crystal	symmetry	case	functional	remark	result
P-gold monobromide	-	2D sheet, layer count 4	r2SCAN+D3(BJ)	doubtful	hole mass (harmonic mean over directions) 0.491 m_e
trigonal Cd6S3TeSe2	P31m, No. 157	-	DFT (r2SCAN)	-	hole mass (harmonic mean over directions) 0.302 m_e
tetragonal ordered ZrSn0.5Ge0.5O4	I-42m, No. 121	-	DFT (PBE)	-	hole mass (harmonic mean over directions) 2.049 m_e
MnCrAl2O4Cl4	Fmm2	-	r2SCAN+rVV10	doubtful	hole mass (harmonic mean over directions) 1.708 m_e
monoclinic ordered MgSn0.5Ge0.5N2	Pc, No. 7	-	optB86b-vdW	-	hole mass (harmonic mean over directions) 0.531 m_e
tetragonal ordered SrHf0.5Ti0.5O3	I4/m, No. 87	-	DFT (PBEsol)	doubtful	hole mass (harmonic mean over directions) 2.015 m_e
cubic Zr4NiPd3Sn4	P-43m, No. 215	-	DFT (r2SCAN)	-	hole mass (harmonic mean over directions) 0.509 m_e; shear modulus (Hill average) 65.78 GPa; Young's modulus (Hill average) 168.8 GPa; highest zone-centre vibration of the computed cell 216.7 cm⁻¹; energy of mixing from ZrNiSn and ZrPdSn in the F-43m structure 6.915 meV/atom; Poisson's ratio (Hill average) 0.283
rhombohedral perovskite GaLaO3	-	-	LAK	doubtful	hole mass (harmonic mean over directions) 1.330 m_e
monoclinic ScIn2AlGa2N6	Cm, No. 8	-	DFT (PBE)	-	hole mass (harmonic mean over directions) 0.714 m_e; shear modulus (Hill average) 66.56 GPa; Young's modulus (Hill average) 173.8 GPa; highest zone-centre vibration of the computed cell 698.3 cm⁻¹; energy of mixing from ScIn2Ga3N6 and ScIn2Al3N6 in the Cm structure -0.471 meV/atom; Poisson's ratio (Hill average) 0.305
tetragonal ordered Cs0.25K0.75I0.5Br0.5	I4/mmm, No. 139	-	DFT (PBE)	doubtful	hole mass (harmonic mean over directions) 1.095 m_e
monoclinic Sb6STe8	C2/m, No. 12	2D sheet, 1 monolayer	PBE+D3(BJ)	doubtful	hole mass (harmonic mean over directions) 0.254 m_e
rhombohedral ordered InSe0.5S0.5	R3m, No. 160	-	DFT (LDA)	-	hole mass (harmonic mean over directions) 0.116 m_e